DFT results

Crystal; System; Method; Remark; Result
clean W(110) surface; "reaction Ru(tmm)(CO)3 → C7H5O3Ru* + H* (by C-H scission; Ru(tmm)(CO)3 = tricarbonyl(trimethylenemethane)ruthenium) at a full inhibitor layer of butylphosphonic acid (bound by BuPO3H2 → PC4H10O3* + ½ H2; 5.4 per nm²), less one molecule per cell,, 1.48 nm² cell"; r2SCAN+rVV10; "an unconfirmed saddle; the reference layer relaxed to a lower form"; "reacting C–H bond distance at the saddle point 1.74 Å; reacting H–W bond distance at the saddle point 1.82 Å; reacting C–W bond distance at the saddle point 2.09 Å"
clean Ru(0001) surface; "reaction HfCp(NMe2)3 → C11H22HfN3* + H* (by C-H scission; HfCp(NMe2)3 = (cyclopentadienyl)tris(dimethylamido)hafnium) at a full inhibitor layer of hexafluoroacetylacetone (enol) (bound by Hhfac → C5HO2F6* + ½ H2; 2.5 per nm²), less one molecule per cell,, 1.57 nm² cell"; r2SCAN+rVV10; -; "reacting C–H bond distance at the saddle point 1.52 Å; reacting H–Ru bond distance at the saddle point 1.95 Å; reacting C–Ru bond distance at the saddle point 2.48 Å"
clean Cu(111) surface; "reaction RuCp2 → C10H9Ru* + H* (by C-H scission; RuCp2 = bis(cyclopentadienyl)ruthenium) at a full inhibitor layer of ethanol (bound by EtOH → C2H5O* + ½ H2; 4.7 per nm²), less one molecule per cell,, 1.48 nm² cell"; r2SCAN+rVV10; "an unconfirmed saddle; the inhibitors move aside, over an unknown barrier"; "reacting C–H bond distance at the saddle point 1.73 Å; reacting H–Cu bond distance at the saddle point 1.54 Å; reacting C–Cu bond distance at the saddle point 2.57 Å"